## Cu2SO3 (space group P21/c), +1.6% biaxial strain in (010), no Poisson relaxation
r²SCAN results
optical absorption threshold at 10 per micron: 2.567 eV
optical reflectivity at a wavelength of 589 nm: 20.32 %
n at 589 nm: 2.635
extinction coefficient at 589 nm: 0.120
n at 193 nm: 1.802
extinction coefficient at 193 nm: 0.771

## MgP2O6 (space group C2/m)
HSE results
optical absorption threshold at 10 per micron: 8.694 eV
optical reflectivity at a wavelength of 589 nm: 5.400 %
n at 589 nm: 1.605
extinction coefficient at 589 nm: 0.000
n at 193 nm: 1.741
extinction coefficient at 193 nm: 0.000
experiment: MgP2O6 (amorphous): refractive index 1.4974 (at 546.06 nm, melt-quenched glass)

## SbAlO3 (space group Cm)
HSE results
optical absorption threshold at 10 per micron: 4.707 eV
optical reflectivity at a wavelength of 589 nm: 12.11 %
n at 589 nm: 2.067
extinction coefficient at 589 nm: 0.000
n at 193 nm: 2.408
extinction coefficient at 193 nm: 0.594

## monoclinic Ba2BiTaO6, under uniaxial strain of +1.5% in the [001] direction
r²SCAN results
optical absorption threshold at 10 per micron: 3.655 eV
optical reflectivity at a wavelength of 589 nm: 16.79 %
n at 589 nm: 2.389
extinction coefficient at 589 nm: 0.000
n at 193 nm: 1.889
extinction coefficient at 193 nm: 1.516

## ZrSeTe (space group I212121), under uniaxial strain of +1% in the [010] direction
GW (G₀W₀@HSE06) results
optical absorption threshold at 10 per micron: 2.792 eV
optical reflectivity at a wavelength of 589 nm: 21.91 %
n at 589 nm: 2.760
extinction coefficient at 589 nm: 0.000
n at 193 nm: 1.467
extinction coefficient at 193 nm: 1.499

## SiO2 (space group P6322), under uniaxial strain of -0.8% in the [11-20] direction
DSH results
optical absorption threshold at 10 per micron: 12.64 eV
optical reflectivity at a wavelength of 589 nm: 2.264 %
n at 589 nm: 1.354
extinction coefficient at 589 nm: 0.000
n at 193 nm: 1.392
extinction coefficient at 193 nm: 0.000
experiment: unstrained SiO2 (quartz, P3121): refractive index 1.5442 (at 589 nm, 293 K)

## MgGa2GeO6 (space group R3)
r2SCAN0 results
optical absorption threshold at 10 per micron: 6.947 eV
optical reflectivity at a wavelength of 589 nm: 7.949 %
n at 589 nm: 1.785
extinction coefficient at 589 nm: 0.000
n at 193 nm: 2.097
extinction coefficient at 193 nm: 0.059

## BeCu2GeS4 (space group I-4)
SOGGA results
optical absorption threshold at 10 per micron: 1.777 eV
optical reflectivity at a wavelength of 589 nm: 32.70 %
n at 589 nm: 3.173
extinction coefficient at 589 nm: 1.201
n at 193 nm: 2.505
extinction coefficient at 193 nm: 1.705

## Kr (space group Fm-3m), pressure: 8 GPa
rVV10 results
optical absorption threshold at 10 per micron: 8.373 eV
optical reflectivity at a wavelength of 589 nm: 7.379 %
n at 589 nm: 1.746
extinction coefficient at 589 nm: 0.000
n at 193 nm: 1.968
extinction coefficient at 193 nm: 0.000
experiment: Kr (solid, Fm-3m) at ambient pressure: refractive index 1.367 (at 589 nm, 67 K)

## LiAgAl2Sn2Se8 (space group Imm2), under uniaxial strain of +1% in the [001] direction
evGW0@PBEsol results
optical absorption threshold at 10 per micron: 2.724 eV
optical reflectivity at a wavelength of 589 nm: 24.41 %
n at 589 nm: 2.903
extinction coefficient at 589 nm: 0.356
n at 193 nm: 2.124
extinction coefficient at 193 nm: 2.312

## Bi3GaS3Te3 (space group Pm)
rev-vdW-DF2 results
optical absorption threshold at 10 per micron: 1.410 eV
optical reflectivity at a wavelength of 589 nm: 53.24 %
n at 589 nm: 5.124
extinction coefficient at 589 nm: 2.515
n at 193 nm: 1.136
extinction coefficient at 193 nm: 1.386

## Ba2Sc2Sn2O (space group I4/mmm)
LAK results
remark: doubtful: so small a gap may close between the k-points
optical absorption threshold at 10 per micron: 0.572 eV
optical reflectivity at a wavelength of 589 nm: 38.82 %
n at 589 nm: 3.089
extinction coefficient at 589 nm: 1.864
n at 193 nm: 1.259
extinction coefficient at 193 nm: 1.681

## CaPO3 (space group R-3)
r²SCAN results
optical absorption threshold at 10 per micron: 2.875 eV
optical reflectivity at a wavelength of 589 nm: 18.89 %
n at 589 nm: 2.537
extinction coefficient at 589 nm: 0.000
n at 193 nm: 2.107
extinction coefficient at 193 nm: 0.558

## Zn3Se2Te (space group I-4m2)
WC results
optical absorption threshold at 10 per micron: 2.380 eV
optical reflectivity at a wavelength of 589 nm: 28.75 %
n at 589 nm: 3.283
extinction coefficient at 589 nm: 0.298
n at 193 nm: 1.783
extinction coefficient at 193 nm: 2.146

## HfZrTiSnS8 (space group P2/m)
SOGGA11 results
optical absorption threshold at 10 per micron: 1.589 eV
optical reflectivity at a wavelength of 589 nm: 37.73 %
n at 589 nm: 3.440
extinction coefficient at 589 nm: 1.544
n at 193 nm: 2.204
extinction coefficient at 193 nm: 1.951

## CuAu-ordered CuInS2 (space group P-4m2), (001) plane strained biaxially by +0.8%
evGW0@r2SCAN results
optical absorption threshold at 10 per micron: 2.038 eV
optical reflectivity at a wavelength of 589 nm: 25.86 %
n at 589 nm: 2.960
extinction coefficient at 589 nm: 0.536
n at 193 nm: 2.388
extinction coefficient at 193 nm: 1.894
experiment: unstrained CuInS2 (chalcopyrite, I-42d): refractive index 2.6